crystal; symmetry; case; method; electron band mass [mₑ]
Ti3Si5C8; P3m1; on the lattice of Zr3Si5C8; SCAN; 1.30
C10H8As3O6Nb; C2, no. 5; -; rev-vdW-DF2; 1.03
chalcopyrite LiAlTe2; -; with the lattice vectors of LiGaTe2; rSCAN; 0.38
Nb2Co2SiGe; P-4m2; -2.4% uniaxial strain along [001]; r2SCAN; 0.23